Computed values

PBEsol ΔSCF on r2SCAN+rVV10 geometries predicts that a Cl atom (bonded to Ir of the surface) of reacted Si2Cl6 (split into Cl2Si (on Ir and O), Cl3OSi (with O from the slab, on Ir) and Cl (on Ir)) on O-covered Ir(111) (0.25 ML, fcc sites, 2×2) (θ = 0.98 nm⁻²) (remark: its lab check passed, but had no case like this; other products may be lower) has a Cl 2p3/2 binding energy (referenced to the Fermi level, calibrated to one measured line) of 197.13 eV.
HSE06 gives Cl on O's site in amorphous InGaZnO4 (cooled at 270 K/ps) (remark: a learned potential made the glass; not checked against measurements; some of its traps are shallow in r2SCAN, and may ionise in a larger cell) a SD of the (+1/-1) CTL over sites of 0.17 eV.
r2SCAN+rVV10 gives an unsupported AlN(110) film (NaCl structure, Fm-3m, 12 cation layers) (adsorbate-free) (remark: this method missed its lab check) a cation layer 1–2 spacing change vs. bulk (layer 1 at surface, avg. of both sides) of -15.6 %, a cation layer 2–3 spacing change vs. bulk (layer 1 at surface, avg. of both sides) of 9.0 %, a cation layer 3–4 spacing change vs. bulk (layer 1 at surface, avg. of both sides) of -3.6 %, a cation layer 4–5 spacing change vs. bulk (layer 1 at surface, avg. of both sides) of 1.7 %, a cation layer 5–6 spacing change vs. bulk (layer 1 at surface, avg. of both sides) of -0.9 % and a cation layer 6–7 spacing change vs. bulk (layer 1 at surface, avg. of both sides) of 0.6 %.
LDA predicts that P21/c monoclinic Hf0.5Zr0.5O2 with cation-site Y (6.25%) and anion-site F (3.12%) (relaxed lattice parameters and positions (zero stress), one Hf15Zr15Y2O62F2 SQS, no configurational averaging) (remark: not checked against measurements) has a total energy relative to the ferroelectric orthorhombic phase (Pca21) of -35.2 meV per formula unit.
HSE06 on r2SCAN geometries predicts that an O atom (bonded to 4 In; 3.59 Å from the defect) at an O vacancy (charge +2; the missing O was bonded to 3 In; nearest metals In at 1.9 Å, In at 2.1 Å, In at 2.6 Å, Zn at 2.9 Å and Zn at 3.3 Å) in amorphous ternary oxide containing indium and zinc in a mole ratio of 1 to 1 (remark: such values missed their lab check; a learned potential made the glass) has a nuclear quadrupole coupling constant C_Q of ¹⁷O of -2.57 MHz.
rev-vdW-DF2//r2SCAN+rVV10 predicts that bis(diethylamino)silane adsorbed on a full inhibitor layer of aniline (bound by aniline → C6H6N* + ½ H2; 2.0 per nm²), less one molecule per cell, on pristine W(110) (surface cell area 1.48 nm²) (remark: not checked against measurements) has an adsorption energy for molecular (undissociated) adsorption, negative if favourable of -3.61 eV.
r2SCAN + T-matrix and Boltzmann transport gives Co on Mg's site in MgO [Fm-3m] (charge +1, no free-carrier scattering, 1e20 defects/cm³) (remark: this method missed its lab check on dopants that give free carriers; the defect's scattering is probably a little low) a mean phonon-defect scattering rate τ⁻¹ at a frequency of 2 THz of 0.18 ns⁻¹, a mean phonon-defect scattering rate τ⁻¹ at a frequency of 3 THz of 1.0 ns⁻¹, a mean phonon-defect scattering rate τ⁻¹ at a frequency of 4 THz of 4.0 ns⁻¹, a mean phonon-defect scattering rate τ⁻¹ at a frequency of 6 THz of 36 ns⁻¹, a mean phonon-defect scattering rate τ⁻¹ at a frequency of 8 THz of 64 ns⁻¹ and a mean phonon-defect scattering rate τ⁻¹ at a frequency of 12 THz of 81 ns⁻¹.
r2SCAN (VASP) gives Ca_In at the ISF on the (111) plane in InP [F-43m] (charge state -1) a Bader charge of Ca at the site nearest the fault plane of 1.4 e, a closest calcium–phosphorus contact at the position nearest the plane of the fault of 2.734 Å, an off-center displacement of Ca at the site closest to the fault plane of 0.04 Å, a QTAIM charge of Ca at a site remote from the fault of 1.4 e, a shortest Ca–P bond length far from the fault of 2.730 Å and a distance of the Ca atom from its ideal site in the bulk-like region far from the fault of 0.02 Å.
HSE06 gives a near-interface H-decorated C_Si defect in the polar-face SiO2/4H-SiC stack (distance from interface 1 0.8 Å, within 4H-SiC, (0001) Si-face in contact with SiO2) (remark: one site in one model; one charge is only metastable; the passivant doesn't stay bonded at the defect; includes a wider rearrangement of the stack; its depth differs with its charge; this method missed its lab check) a +2/+1 trap level above the valence band edge of 4H-SiC of -0.82 eV.
RPBE ΔSCF on r2SCAN+rVV10 geometries gives a C atom (in CO; bonded to O, and to Ni of the surface) of reacted Cr(CO)6 (split into C5CrO5 (on Al and Ni) and CO (on Ni)) on clean NiAl(110) (θ = 1.08 nm⁻²) (remark: not checked against measurements; other products may be lower) a ΔBE(C 1s) vs. C bonded to O and Cr in Cr(CO)6(g), bare-surface work function added of -2.64 eV.
ωB97M-V/SMD//B3LYP-D4 with 12 explicit outer waters and a learned potential's vibrations gives the aqueous conversion of [Cd(HO2)2(H2O)5] (capped trigonal prismatic, singlet, ligand bound by 2 O, protonated at O ×2) to [Cd(HO2)2(H2O)4] (octahedral, singlet, ligand bound by 2 O, protonated at O ×2) (balanced by liquid water; ligand, in any protonation state: peroxide) (remark: not checked against measurements; unsure by about 10 kJ/mol) a ΔG° at 25 °C of 12.0 kJ/mol.
HSE06 on r2SCAN+rVV10 geometries gives an unsupported 8-cation-layer (101) slab cleaved from ferroelectric o-HfO2 (Pca21) (ε_biaxial = -1.5%, 1 OH⁻(ads) on P+ and 1 H⁺(ads) on P− per cell of area 35 Å², polar axis ∥ [001]) (remark: not checked against measurements; sensitive to the arrangement of H) a vacuum level difference between the polar faces (positive minus negative) of 0.20 eV.
r2SCAN+rVV10 gives the reaction H* + H* → H2(g) (recombinative desorption) at facing atoms of two dimer rows (Si-H and Si-H) on Si(001)-(2×1) with no spectator adsorbates around the reaction site (2.36 nm² supercell) (remark: not checked against measurements; a bare dimer is flat rather than buckled in some state; a state with two lone dangling bonds may have a lower, spin-polarized form; includes a rearrangement after desorption; its electronic state is in doubt) an E_des (product) of -0.20 eV.
r2SCAN+rVV10 gives P42/nmc Zr:HfO2 (25% Zr on the cation sublattice, dopants filling adjacent (100) cation planes in sequence, indexed in the polar-phase cell) (Hf24Zr8O64 periodic cell, no epitaxial constraint, relaxed lattice) a Zr effective coordination number of 6.6, an average length of bonds to Zr of 2.149 Å, a Hf effective coordination number of 6.6, an average length of bonds to Hf of 2.142 Å, an O effective coordination number of 3.3 and an average length of bonds to O of 2.144 Å.
ωB97M-V//ωB97X-D3(BJ) gives the gas-phase dissociation iPrCpH → iPrCp + H (parent molecule: 1-isopropylcyclopentadiene) (remark: not checked against measurements) a bond dissociation energy (BDE) at 0 K of 3.39 eV.
ωB97X-D3(BJ) gives the TS for the gas-phase reaction of CH3C(O)OH with cyclo[NHSiH2NHSiH2] to give CH3C(O)OSiH2NHSiH2NH2 (singlet path; second reactant: a molecular model of a silazane ring of two Si; surface modeled: silicon nitride) a length of the forming Si–O bond of 2.09 Å and a Mayer's bond order for the nascent silicon-oxygen bond of 0.43.